Q: What does DFT (PBEsol) give for Co₂TaSi₂ [I4/mmm, No. 139] (-2.4% (100) biaxial strain)?
A: The electronic density of states near the Fermi level (within about 0.2 eV) is 0.511 states/eV per atom, the total energy per atom referenced to zero strain is 18.85 meV per atom and the average in-plane stress (tensile positive) is -10.31 GPa.

Task: estimate the hybrid DFT (HSE06) result for Co₅Ni₃Pt₂ [Amm2, No. 38].
Answer: electronic density of states near the Fermi level (within about 0.2 eV) 0.292 states/eV per atom, spin polarization ratio near the Fermi energy -26.31 % and maximum site-projected spin moment 2.219 μ_B

Q: What does DFT (r2SCAN) give for B19 TiPt [Pmma]?
A: The electronic density of states near the Fermi level (within about 0.2 eV) is 0.862 states/eV per atom and the average vF is 3.667 10⁵ m/s.

Q: What does LAK give for γ-titanium aluminide [P4/mmm, No. 123]?
A: The electronic density of states near the Fermi level (within about 0.2 eV) is 0.763 states/eV per atom and the average vF is 4.212 10⁵ m/s.

Q: What does mBEEF give for Co₅Hg [Cmmm, No. 65]?
A: The electronic density of states near the Fermi level (within about 0.2 eV) is 0.668 states/eV per atom, the spin polarization ratio near the Fermi energy is -58.59 % and the maximum site-projected spin moment is 1.809 μ_B.

Q: What does DFT (PBEsol) give for CrIr2Ge [Fm-3m]?
A: The electronic density of states near the Fermi level (within about 0.2 eV) is 0.736 states/eV per atom, the average vF is 2.320 10⁵ m/s, the spin polarization ratio near the Fermi energy is 75.72 % and the maximum site-projected spin moment is 2.832 μ_B.

Task: estimate the N12-SX result for BaMg₂LaCo [P4/mmm, No. 123].
Answer: electronic density of states near the Fermi level (within about 0.2 eV) 0.450 states/eV per atom

Task: estimate the DFT (PBEsol) result for Cu₅CoPd₃Pt [Pmm2, No. 25].
Answer: electronic density of states near the Fermi level (within about 0.2 eV) 0.874 states/eV per atom, spin polarization ratio near the Fermi energy -42.36 % and maximum site-projected spin moment 1.802 μ_B

Task: estimate the DFT (r2SCAN) result for Zr₆CSn [R3̄, No. 148].
Answer: electronic density of states near the Fermi level (within about 0.2 eV) 0.839 states/eV per atom, polycrystalline shear modulus in the Voigt-Reuss-Hill approximation 52.29 GPa, modulus of elasticity (Hill average) 135.2 GPa, C11 176.3 GPa, C12 65.41 GPa and C13 75.66 GPa

Q: What does hybrid DFT (HSE06) give for PtRhNiAl₃ [P4mm, No. 99]?
A: The electronic density of states near the Fermi level (within about 0.2 eV) is 0.236 states/eV per atom, the polycrystalline shear modulus in the Voigt-Reuss-Hill approximation is 82.42 GPa, the modulus of elasticity (Hill average) is 216.8 GPa, the C11 is 283.1 GPa, the C12 is 140.2 GPa and the C13 is 164.5 GPa.

Q: What does DFT-LDA give for Al₃Mo₂Cu [P4/mmm, No. 123] (using the Ti₃Mo₂Cu cell parameters)?
A: The electronic density of states near the Fermi level (within about 0.2 eV) is 0.867 states/eV per atom.

Task: estimate the DFT (r2SCAN) result for PdCu₄Ag [F4̄3m, No. 216].
Answer: electronic density of states near the Fermi level (within about 0.2 eV) 0.380 states/eV per atom

Q: What does r2SCAN+rVV10 give for HfCrN [P4/nmm, No. 129]?
A: The electronic density of states near the Fermi level (within about 0.2 eV) is 0.489 states/eV per atom.

Q: What does DFT (r2SCAN) give for Co6PtNi [C2/m] (-2.4% uniaxial strain along [100])?
A: The electronic density of states near the Fermi level (within about 0.2 eV) is 0.788 states/eV per atom, the spin polarization ratio near the Fermi energy is -68.53 % and the maximum site-projected spin moment is 1.998 μ_B.

Q: What does revTPSS give for Al₅N₂P₂As [I4̄m2, No. 119] (using the Al₅N₂P₂Sb cell parameters)?
A: The electronic density of states near the Fermi level (within about 0.2 eV) is 0.084 states/eV per atom.

Task: estimate the vdW-DF3-opt2 result for Rh4LiGaGe2 [P4/mmm] (on the lattice of Co4LiGaGe2).
Answer: electronic density of states near the Fermi level (within about 0.2 eV) 0.333 states/eV per atom